First-principles data

Q: What does DFT-PBEsol give for monoclinic SrAuSbSe₃ [P2₁/m]?
A: The formation energy is -0.76 eV/atom.

Task: estimate the r2SCAN+SOC result for tetragonal LiAgHgBr₄ [I-4].
Answer: formation energy -0.95 eV/atom

Q: What does MACE-MPA-0 (machine-learned potential) give for Mn3CrFe3Co4Si5 [R3m]?
A: The formation energy is -0.40 eV/atom.

Task: estimate the SevenNet-0 (machine-learned potential) result for orthorhombic Ti₃CoRu₂Si₃ [Amm2].
Answer: formation energy -0.87 eV/atom

Q: What does vdW-DF3-opt2 give for tetragonal LaTiPt₂Zn [I-4m2] (remark: doubtful: it includes the strain energy of another functional's geometry)?
A: The formation energy is -0.85 eV/atom.

Task: estimate the DFT-PBEsol result for VNi2Zn [P4/mmm].
Answer: formation energy -0.25 eV/atom

Task: estimate the PET-MAD-S 1.6 (machine-learned potential) result for monoclinic K₂BF₆ [Cm].
Answer: formation energy -2.76 eV/atom

Task: estimate the DFT-HSE06 result for monoclinic LaAuS₂ [C2/m] (remark: doubtful: it includes the strain energy of another functional's geometry).
Answer: formation energy -1.51 eV/atom

Task: estimate the DFT-r2SCAN result for tetragonal LaCoPdSb₂ [P4/nmm].
Answer: formation energy -0.78 eV/atom

Task: estimate the vdW-DF2 result for rhombohedral MgCdZn₃Te₅ [R3m] (remark: doubtful: it includes the strain energy of another functional's geometry).
Answer: formation energy -0.55 eV/atom

Q: What does PBEsol+D3(BJ) give for La2OSe2 [Cmc21] (remark: doubtful: it includes the strain energy of another functional's geometry)?
A: The formation energy is -2.62 eV/atom.

Task: estimate the PET-OMAD-S+D3(BJ) (machine-learned potential) result for orthorhombic Mg₂Cd₂SeTe₃ [Amm2].
Answer: formation energy -0.57 eV/atom

Task: estimate the DFT-HSE06 result for Pb2SnSTeSe [Cm].
Answer: formation energy -0.45 eV/atom

Q: What does optPBE-vdW give for tetragonal BaCuAs [I4₁md] (remark: doubtful: it includes the strain energy of another functional's geometry)?
A: The formation energy is -0.79 eV/atom.

Task: estimate the rev-vdW-DF2 result for monoclinic TiPt₄S₃Se₇ [Cm].
Answer: formation energy -0.55 eV/atom

Q: What does SevenNet-l3i5 (machine-learned potential) give for Sc2AlSi2 [P4/mbm]?
A: The formation energy is -0.72 eV/atom.